Within r2SCAN with HSE06 band edges, N on S's site in Cu2CdGeTeS3 (space group Cm) (site 2a at 0.88 0 0.73) is found to have a (-/0) CTL above the VBM of 0.89 eV and a (-/0) CTL below the CBM of 0.31 eV.
Within r2SCAN+rVV10, BiBr₁₁ (space group P-1, no. 2) is found to have a rigid-layer exfoliation energy of 9.9 meV Å⁻², a d_interlayer (bulk) of 3.98 Å and a shortest interatomic distance between layers of 3.55 Å.
Si incorporated on the Al sublattice (Si(Al)) in YAl₃N₄ (space group Cm, no. 8) (Wyck. 2a, frac. coords. 0.24 0 0.89) was studied in DD-RSH-CAM, where its (-/+) CTL above the VBM equals 3.95 eV and its (-/+) CTL below the CBM equals 0.35 eV.
Li incorporated on the Mg sublattice (Li(Mg)) in MgHgSn₂P₄ (space group I-4, no. 82) was studied in HSE, where its (-/0) CTL above the VBM equals 0.03 eV and its (-/0) CTL below the CBM equals 1.32 eV.
Within r²SCAN, the (01-12) surface of GaF3 (space group R-3c) (ending in half a plane of F over F and Ga) is found to have a height of occupied surface states above the valence-band maximum (VBM) of 1.96 eV and a direction-averaged surface stress (tensile positive) of 0.3 N/m.
Within r2SCAN+rVV10, ZrOTe (space group P4/nmm, no. 129) is found to have an electron affinity of an isolated layer of 4.51 eV, a geometric thickness of one layer (without vdW radii) of 5.73 Å, a strain ε of the layer when freed from the bulk of 0.0 %, a d_interlayer (bulk) of 8.99 Å and a shortest interatomic distance between layers of 4.16 Å.
Within r2SCAN+rVV10 with HSE06 band edges, a Ge vacancy (V(Ge)) in GeAsSe (space group C2/m, no. 12) is found to have a ZPL for capture of a valence-band hole (initial charge state -2) of 0.89 eV, a relaxation energy for hole capture in charge state -2 of 0.18 eV, a ⟨ħω⟩ (h⁺ capture, initial q = -2) of 12 meV, a lower bound on the electron–phonon coupling strength (Huang–Rhys S) for hole capture at defect charge -2 of 15.3, a classical energy barrier for hole capture by multiphonon emission at charge -2 of 0.68 eV and a free-to-bound emission peak (radiative hole capture, initial q = -2) of 0.71 eV.
Sc₂AsSe(0001) (space group R-3m, no. 166) (a half-occupied layer of Se termination above Sc) was studied in r²SCAN, where its surface relaxation Δz of the outer Se atoms (relative to the slab center, outward positive) equals -0.07 Å.
The (100) surface of C12H12BN8Tl (space group P-1) (ending in Tl over H) was studied in r2SCAN+rVV10, where its surface relaxation Δz of the outer Tl atoms (relative to the slab center, outward positive) equals -0.06 Å.
SrAgBiSe₃(001) (space group P2₁/m, no. 11) (Se termination above BiSe) was studied in r2SCAN+rVV10, where its direction-averaged surface stress (tensile positive) equals 1.4 N/m.
Within r2SCAN+rVV10, PdSeO₃ (space group C2/m, no. 12) is found to have an exfoliation energy (E_exf) of 24.3 meV Å⁻², an energy of exfoliation of 57 meV/atom, a monolayer ionization energy of 4.86 eV, an electron affinity of an isolated layer of 4.38 eV and a geometric thickness of one layer (without vdW radii) of 4.42 Å.
YV₂Al₂₀(110) (space group Fd-3m, no. 227) (YVAl₅ termination above 5 Al) was studied in r²SCAN, where its work function equals 4.15 eV.
Within r2SCAN with HSE06 band edges, Cr incorporated on the Sc sublattice (Cr(Sc)) in ScGeSbO₆ (space group P4₂nm, no. 102) (in the growth limit that most favours this defect) (remark: further charges may be stable; Its formation energy is below zero at every Fermi level, so either the crystal takes up this defect in bulk, or a competing phase that would limit it isn't listed) is found to have a defect formation energy with E_F halfway between the VBM and CBM of -0.31 eV.
Within r2SCAN+rVV10 with HSE06 band edges, H at an interstitial site (Hᵢ) in Ba₂TeSe₂ (space group I4/mmm, no. 139) (in the growth limit that most favours this defect) is found to have a defect formation energy with E_F halfway between the VBM and CBM of 1.76 eV.
Within r²SCAN, Co₄Pt(101) (space group I4/m, no. 87) (Co termination above Co and Pt) is found to have a surface energy σ of 2.25 J m⁻².
Within r2SCAN with HSE06 band edges, Mg on Ga's site in Cu2GaAlSe4 (space group I-42m) (in the growth that favours it most) (remark: further charges may be stable) is found to have a formation energy at the VBM for charge state -1 of 0.68 eV.